According to mBEEF, the titanium hafnium molybdenum carbide TiHfMoC3 (Imm2) has an enthalpy of formation of -0.63 eV atom⁻¹.

At the DFT-r2SCAN level, Ga2B3P5 (Imm2) shows an enthalpy of formation of -0.33 eV atom⁻¹.

At the optB88-vdW level, the Pd-In-Ag-Cu compound PdInAgCu (P4mm) shows an enthalpy of formation of -0.06 eV atom⁻¹.

At the DFT-r2SCAN level, Zr4CN3 (Pmmm) shows an enthalpy of formation of -1.76 eV atom⁻¹.

According to PET-MAD-S 1.6 (machine-learned potential), the potassium copper chloride K2CuCl (Cmcm) has an enthalpy of formation of -0.91 eV atom⁻¹.

According to MACE-MPA-0 (machine-learned potential), BeZn3SeTe3 (Amm2) has an enthalpy of formation of -0.51 eV atom⁻¹.

According to PET-OMat-S (machine-learned potential), the yttrium gallium silicide Y4GaSi3 (Cm) has an enthalpy of formation of -0.82 eV atom⁻¹.

At the N12 level, the Ni-Ga-Sn compound NiGaSn (F-43m) shows an enthalpy of formation of -0.36 eV atom⁻¹.